Computed values

1. YPd$_5$Ge [P4/mmm, tetragonal]: r2SCAN meta-GGA cell volume per atom 16.8 Å³ per atom
2. Sr$_3$Pd$_7$Pt$_2$ [R-3m, rhombohedral]: r2SCAN meta-GGA cell volume per atom 19.4 Å³ per atom
3. Hf$_2$Ni$_9$As [P4/mmm, tetragonal]: r2SCAN meta-GGA cell volume per atom 12.1 Å³ per atom
4. Mn$_{24}$Ru$_5$ [C2, monoclinic]: r2SCAN meta-GGA cell volume per atom 13.7 Å³ per atom
5. C$_{10}$H$_{20}$CdN$_{10}$O$_{10}$ [P-1, triclinic]: r2SCAN+rVV10 cell volume per atom 9.1 Å³ per atom
6. PdAu5Zn2 [Pbam]: r2SCAN meta-GGA cell volume per atom 16.2 Å³ per atom
7. PdCuZn [I4mm, tetragonal]: r2SCAN meta-GGA cell volume per atom 13.2 Å³ per atom
8. Pd$_2$Cu$_5$Au$_2$ [C2/m, monoclinic]: r2SCAN meta-GGA cell volume per atom 13.6 Å³ per atom
9. Cs$_2$LiAlAs$_2$ [Ibam, orthorhombic]: r2SCAN+rVV10 cell volume per atom 28.4 Å³ per atom
10. ScTi2GaC [P4/mmm]: r2SCAN meta-GGA cell volume per atom 15.3 Å³ per atom
11. Ho2Rh3Sn5 [Cmc21]: r2SCAN meta-GGA cell volume per atom 20.8 Å³ per atom
12. Ca$_2$Pd$_3$ZnSn$_4$ [P-4m2, tetragonal]: r2SCAN meta-GGA cell volume per atom 22.3 Å³ per atom